We ran DFT-HSE06 on CdSiN$_{2}$ in No. 122 (biaxial ε$_{∥}$ = +2.4%, (001) plane) and found that its calculated lowest direct bandgap is 3.541 eV, its harmonic mean of the directional hole effective masses is 1.286 m₀, its energy difference ΔE with respect to the unstrained lattice is 8.713 meV atom⁻¹ and its direction-averaged in-plane stress σ$_{ip}$ (positive for tension) is 4.911 GPa. We ran DFT-HSE06 on 1:2 ordered perovskite barium magnesium tantalum oxide (under an applied pressure of 9 GPa) and found that its calculated lowest direct bandgap is 5.099 eV.